strontium calcium lanthanum oxide Sr₂CaLaO₄ in P2/m; DFT-r2SCAN; resistivity times mean free path along worst axis: 26.0 ×10⁻¹⁶ Ω m²
intermetallic Ba₃LaAg₄ in Pm; DFT-r2SCAN; resistivity times mean free path along worst axis: 33.5 ×10⁻¹⁶ Ω m²
Ti₈Ga₄C₃N in P-3m1; DFT-r2SCAN; resistivity times mean free path along worst axis: 83.5 ×10⁻¹⁶ Ω m²
shandite-type Ni₃In₂Se₂; DFT-r2SCAN; resistivity times mean free path along worst axis: 28.5 ×10⁻¹⁶ Ω m²
LaY2Zr in R3m; DFT-r2SCAN; resistivity times mean free path along worst axis: 51.8 ×10⁻¹⁶ Ω m²; spin polarisation of current: 12 %
Sc2CrFeSi2C in Cm; DFT-r2SCAN; resistivity times mean free path along worst axis: 81.1 ×10⁻¹⁶ Ω m²
lithium nitride LiN in Immm; DFT-r2SCAN; resistivity times mean free path along worst axis: 48.9 ×10⁻¹⁶ Ω m²
intermetallic Sr₃In₃Sn₈ in Immm; DFT-r2SCAN; resistivity times mean free path along worst axis: 29.3 ×10⁻¹⁶ Ω m²